Computed values

Calculations on a free-standing HfO2 slab (parent phase: polar orthorhombic Pca21, orientation: (101), cation layers: 8) (polar axis c, 1×2 cell, with 3 × (F⁻ added on the positive face and O replaced by F on the negative face) per 73 Å² cell) with r²SCAN+rVV10 (remark: not checked against measurements) yield an effective coordination number in cation layer 1, counted from the positively polarized surface of 5.2, an effective coordination number in cation layer 2, counted from the positively polarized surface of 6.7, an effective coordination number in cation layer 3, counted from the positively polarized surface of 6.7, an effective coordination number in cation layer 4, counted from the positively polarized surface of 6.8, an effective coordination number in cation layer 5, counted from the positively polarized surface of 6.7 and an effective coordination number in cation layer 6, counted from the positively polarized surface of 6.6. Calculations on a freestanding Hf0.5Zr0.5O2 membrane with (111) faces and 5 cation layers, derived from the monoclinic P21/c polymorph (Hf and Zr in alternate planes, with 6 H2O taken up on each face per 49 Å² cell) with r²SCAN+rVV10 (remark: not checked against measurements; some molecules are loosely bound and turn easily; sensitive to the arrangement of H) yield a layer-resolved ECoN, cation layer 1 from the higher-E_vac surface of 6.8, a layer-resolved ECoN, cation layer 2 from the higher-E_vac surface of 6.6, a layer-resolved ECoN, cation layer 3 from the higher-E_vac surface of 6.7, a layer-resolved ECoN, cation layer 4 from the higher-E_vac surface of 6.7 and a layer-resolved ECoN, cation layer 5 from the higher-E_vac surface of 6.8. Calculations on a free-standing (010) film of 6 cation layers cut from monoclinic (P21/c) ZrO2 (with 3 H2O taken up on each face per 27 Å² cell) with r²SCAN+rVV10 (remark: not checked against measurements) yield an effective coordination number (ECoN) of cation layer 1, counted from the surface (average of the two surfaces) of 6.8, an effective coordination number (ECoN) of cation layer 2, counted from the surface (average of the two surfaces) of 6.7 and an effective coordination number (ECoN) of cation layer 3, counted from the surface (average of the two surfaces) of 6.7. With r²SCAN+rVV10, we obtain for an unsupported w-ZnO(11-20) film (P6_3mc, 14 cation layers) (bare) (remark: not checked against measurements) an effective coordination number (ECoN) of cation layer 1, counted from the surface (average of the two surfaces) of 3.0, an effective coordination number (ECoN) of cation layer 2, counted from the surface (average of the two surfaces) of 4.0, an effective coordination number (ECoN) of cation layer 3, counted from the surface (average of the two surfaces) of 4.0, an effective coordination number (ECoN) of cation layer 4, counted from the surface (average of the two surfaces) of 4.0, an effective coordination number (ECoN) of cation layer 5, counted from the surface (average of the two surfaces) of 4.0 and an effective coordination number (ECoN) of cation layer 6, counted from the surface (average of the two surfaces) of 4.0. With r²SCAN+rVV10, we obtain for a freestanding (100)-oriented rutile TiO2 (P42/mnm) film 6 cation layers thick (2×2 cell, with 5 H2O taken up on each face per 54 Å² cell) (remark: not checked against measurements) an effective coordination number (ECoN) of cation layer 1, counted from the surface (average of the two surfaces) of 5.3, an effective coordination number (ECoN) of cation layer 2, counted from the surface (average of the two surfaces) of 5.8 and an effective coordination number (ECoN) of cation layer 3, counted from the surface (average of the two surfaces) of 5.9.